Simulation summary

compound, space group, system, theory, ΔE vs. the undeformed cell [meV per atom], average in-plane stress (σxx + σyy)/2 (tensile > 0) [GPa]
ordered Mg0.5Zn0.5O, "R3m, rhombohedral", "under biaxial strain of +1.5% in the (0001) plane, other dimensions fixed", PET-MAD-S 1.6 (machine-learned potential), 5.360, 4.641